At the rVV10 level, graphite (C) in P63/mmc (+3% biaxial strain in the (0001) plane, other dimensions held) shows a total energy per atom referenced to zero strain of 56.49 meV atom⁻¹ and an average of the two in-plane principal stresses (tension taken as positive) of 31.66 GPa.

According to PBE+D3(BJ), Sb2S3 in R-3m (-0.75% biaxial strain in the (0001) plane) has a total energy per atom referenced to zero strain of 0.928 meV atom⁻¹ and an average of the two in-plane principal stresses (tension taken as positive) of -0.834 GPa.

According to PBEsol, ordered Si0.5Ge0.5 in R-3m, #166 (+1% biaxial strain in the (0001) plane) has a total energy per atom referenced to zero strain of 2.531 meV atom⁻¹ and an average of the two in-plane principal stresses (tension taken as positive) of 1.869 GPa.

According to r2SCAN, ordered Hf0.5Zr0.5O2 in P-4m2, #115 (+1.6% biaxial strain in the (001) plane) has a total energy per atom referenced to zero strain of 10.05 meV atom⁻¹ and an average of the two in-plane principal stresses (tension taken as positive) of 9.101 GPa.

At the PBEsol level, Ta2Si in I4/mcm (+2% biaxial strain in the (100) plane) (remark: doubtful: it includes the strain energy of another functional's geometry) shows a total energy per atom referenced to zero strain of 2.505 meV atom⁻¹.

At the PBEsol level, Cd5S6Zn in P3m1, #156 (+0.5% biaxial strain in the (0001) plane) shows a total energy per atom referenced to zero strain of 0.358 meV atom⁻¹ and an average of the two in-plane principal stresses (tension taken as positive) of 0.484 GPa.

According to r2SCAN+SOC, an isolated sheet of IrO2 (+2% biaxial strain in its plane) (remark: doubtful) has a total energy per atom referenced to zero strain of 14.02 meV atom⁻¹.

At the r2SCAN level, an isolated sheet of ordered WS0.5Se1.5 (+3% uniaxial strain in its plane, at right angles to a shortest lattice vector, other dimensions held) shows a total energy per atom referenced to zero strain of 10.81 meV atom⁻¹ and a σ2D (uniaxial, tensile positive) of 3.666 N/m.

At the PET-OMat-S (machine-learned potential) level, HfO8Si2Zr in I-4m2, #119 (+0.5% biaxial strain in the (110) plane) shows a total energy per atom referenced to zero strain of 0.544 meV atom⁻¹ and an average of the two in-plane principal stresses (tension taken as positive) of 1.571 GPa.

According to r2SCAN, BiLa4Sb3 in Pm-3m, #221 (-2.25% uniaxial strain along [001], other dimensions held) has a total energy per atom referenced to zero strain of 8.074 meV atom⁻¹ and a σ (uniaxial, tension positive) of -3.376 GPa.

According to PET-OMAD-S (machine-learned potential), O4SnW in P4/mmm, #123 (+1.2% biaxial strain in the (110) plane) has a total energy per atom referenced to zero strain of 4.784 meV atom⁻¹ and an average of the two in-plane principal stresses (tension taken as positive) of 5.834 GPa.

According to LDA, Au2ClI5Rb2 in Cm, #8 (-2% biaxial strain in the (100) plane) has a total energy per atom referenced to zero strain of 5.597 meV atom⁻¹ and an average of the two in-plane principal stresses (tension taken as positive) of -1.415 GPa.

At the PET-MAD-S 1.6+D3(BJ) (machine-learned potential) level, C5Si4Ti in R3m, #160 (-1% biaxial strain in the (0001) plane) shows a total energy per atom referenced to zero strain of 3.643 meV atom⁻¹ and an average of the two in-plane principal stresses (tension taken as positive) of -5.452 GPa.

At the PET-OMat-S (machine-learned potential) level, AsCr2 in P4/nmm, #129 (+2% biaxial strain in the (001) plane, other dimensions held) shows a total energy per atom referenced to zero strain of 6.208 meV atom⁻¹ and an average of the two in-plane principal stresses (tension taken as positive) of 2.897 GPa.

At the PET-OMAD-S (machine-learned potential) level, tetragonal perovskite KNbO3 (-1.5% uniaxial strain along [110]) shows a total energy per atom referenced to zero strain of 2.205 meV atom⁻¹ and a σ (uniaxial, tension positive) of -3.637 GPa.

At the LDA level, CdI2-type I2Mg in P-3m1, #164 (+1.6% biaxial strain in the (0001) plane) shows a total energy per atom referenced to zero strain of 2.849 meV atom⁻¹ and an average of the two in-plane principal stresses (tension taken as positive) of 0.920 GPa.